formula	symmetry	system	functional	result
kesterite CZTS	-	under uniaxial strain of +1% in the [001] direction	SevenNet-l3i5 (machine-learned potential)	elastic strain energy 0.249 meV/atom; σ (uniaxial, tension positive) 0.393 GPa
SSeZn₂	I4̄2d	biaxially strained by -0.5% in the (110) plane	r²SCAN-L	elastic strain energy 0.519 meV/atom; average in-plane stress (tensile positive) -0.631 GPa
CdHgZn2Se4	Cm	+2% uniaxial strain along [100], other dimensions held	Stillinger-Weber (force field)	elastic strain energy 3.186 meV/atom; σ (uniaxial, tension positive) 1.970 GPa
AgCuGeHgSe₄	I4̄	(100) in-plane biaxial strain of +1%, no out-of-plane cell relaxation	N12	elastic strain energy 1.404 meV/atom; average in-plane stress (tensile positive) 1.105 GPa
copper(III) fluoride (CuF₃)	R3̄c	biaxially strained by -1.2% in the (101̄0) plane	PET-OMAD-S+D3(BJ) (machine-learned potential)	elastic strain energy 1.050 meV/atom; average in-plane stress (tensile positive) -1.295 GPa
Al₂InN₃	P3m1	biaxially strained by +0.75% in the (101̄0) plane	DFT-PBEsol	elastic strain energy 1.422 meV/atom; average in-plane stress (tensile positive) 2.505 GPa
K2TlAsCl6	R3	+1.6% biaxial strain in the (11-20) plane, other dimensions held	DFT-PBEsol	elastic strain energy 1.924 meV/atom; average in-plane stress (tensile positive) 0.600 GPa
hafnium oxide (HfO₂)	Pca2₁	under uniaxial strain of -0.5% in the [100] direction	DFT (r2SCAN)	elastic strain energy 0.287 meV/atom; σ (uniaxial, tension positive) -1.671 GPa
Ga2TeS	P-3m1	+6.75% shear strain between [1-100] and [0001]	DFT (LDA)	elastic strain energy 2.608 meV/atom; stress in shear 0.084 GPa
Al₂BP₃	P3m1	biaxially strained by -1.5% in the (0001) plane	DFT (r2SCAN)	elastic strain energy 5.395 meV/atom; average in-plane stress (tensile positive) -3.301 GPa
AlN₂Sc	P4/mmm	biaxially strained by +1.2% in the (001) plane	DFT (r2SCAN)	elastic strain energy 3.773 meV/atom; average in-plane stress (tensile positive) 5.139 GPa
Al₄As₃P	Pmm2	-4.5% uniaxial deformation along [001], cell otherwise fixed	DFT (LDA)	elastic strain energy 16.57 meV/atom; σ (uniaxial, tension positive) -5.412 GPa
zirconium disulfide (ZrS₂)	R3̄m	biaxially strained by +1% in the (0001) plane	r²SCAN+D3(BJ)	elastic strain energy 2.232 meV/atom; average in-plane stress (tensile positive) 1.605 GPa
Hf2GaC	R-3m	-1.5% uniaxial strain along [11-20]	SevenNet-l3i5 (machine-learned potential)	elastic strain energy 1.800 meV/atom; σ (uniaxial, tension positive) -2.354 GPa
tetragonal perovskite lead titanate	-	biaxially strained by +1% in the (100) plane	PET-OMAD-S+D3(BJ) (machine-learned potential)	elastic strain energy 1.476 meV/atom; average in-plane stress (tensile positive) 1.890 GPa
Zn8SeTe7	P3m1	-1% biaxial strain in the (10-10) plane	DFT-PBEsol	elastic strain energy 1.652 meV/atom; average in-plane stress (tensile positive) -0.981 GPa